First-principles data

Pb4Se3Te (Imm2) by DFT-HSE06 (remark: doubtful: it includes the strain energy of another functional's geometry) → heat of formation -0.55 eV per atom
InCuPd4 (C2/m), neutral copper-on-palladium antisite (next to 2 Cu, 3 In and 7 Pd), 36-atom supercell, referenced to the pure elements by DFT-HSE06 (remark: doubtful: it includes the strain energy of another functional's geometry) → energy of formation 0.24 eV
B2PSb(11-20) surface (R3m), t_film = 5.2 Å by DFT-HSE06 → work function 5.58 eV
Ti2CdMgN4 (Pc) by optB88-vdW → calculated bandgap 2.34 eV
Ti3Mo2Zn (P4/mmm), (101) surface, 12.0 Å film by DFT-HSE06 (remark: doubtful: it includes the strain energy of another functional's geometry) → surface energy γ 2.32 J m⁻²
Ta4Ir5 (I4/mmm), Ag substituting for Ir (next to 6 Ir and 6 Ta), 1 in 15 by PET-OMAD-S (machine-learned potential) → energy of substitution 2.08 eV
Ni2Ru2Mo (Fmm2) by optB88-vdW → V/N 13.1 Å³/atom
In5P2As2Sb(010) surface (Cm), t_film = 8.6 Å by PBEsol+D3 (remark: doubtful: it includes the strain energy of another functional's geometry) → surface energy γ 0.71 J m⁻²
MoTa2Si2(100) surface (P4/mbm), t_film = 13.1 Å by r2SCAN+SOC → work function 4.54 eV
Al6Ni(10-10) surface (R-3), t_film = 10.5 Å by r2SCAN+rVV10 → work function 4.22 eV
W3Zr3N4(100) surface (C2), t_film = 3.9 Å by MACE-MPA-0 (machine-learned potential) → surface energy γ 1.70 J m⁻²
4Hc-TaSe2 (P63mc), Na substituting for Ta (site 1 of 2), 1 in 12 by rVV10 (remark: doubtful: a label or description may not fit the structure that was computed) → DOS within ~0.4 eV of EF 0.593 states/eV per atom
Al4PdSi (I41/amd), neutral silicon vacancy, 48-atom host supercell by DFT-PBEsol → DOS within ~0.4 eV of EF 0.298 states/eV per atom
BeZn4Te5 (R3m), Ga substituting for Zn (site 3 of 4), 1 in 16 by DFT-r2SCAN → energy of substitution 1.42 eV
zinc gallium telluride (I-42m) by DFT-PBEsol → heat of formation -0.32 eV per atom
InPd2Th2 (P4/mbm) by DFT-r2SCAN → DOS within ~0.2 eV of EF 0.692 states/eV per atom
Mg2CdZn2Se5 (I-4m2), neutral Mg vacancy, 30-atom cell by DFT (LDA) → total magnetization of the cell 0.003 μ_B, maximum spin magnetic moment on a single atom 0.082 μ_B
alpha-tin, substitutional sodium impurity, 1 of 32 replaced by r2SCAN+SOC (remark: doubtful: it includes the strain energy of another functional's geometry) → energy of substitution 1.67 eV
Al3Ru4Mo (P4/mmm), neutral ruthenium vacancy, 32-atom supercell, referenced to the pure elements by LAK (remark: doubtful: it includes the strain energy of another functional's geometry) → energy of formation 2.41 eV
WMo4Al2 (R3m) by r2SCAN+D3(BJ) → V/N 15.2 Å³/atom
WCa2SrN4 (Pmn21), neutral tungsten vacancy, 32-atom supercell, referenced to the pure elements by TPSS (remark: doubtful: it includes the strain energy of another functional's geometry) → energy of formation 7.63 eV
CuNi2Co (R-3m) by PET-OMat-S (machine-learned potential) → B0 181 GPa
AuLuSi(11-20) surface (P-6m2), t_film = 4.3 Å by DFT-r2SCAN → work function 4.27 eV
Pt2S2SeTe (Cm), bismuth-for-platinum substitution (next to 1 S, 2 Se and 3 Te), 1 of 12 replaced by r2SCAN+rVV10 → DOS within ~0.4 eV of EF 0.185 states/eV per atom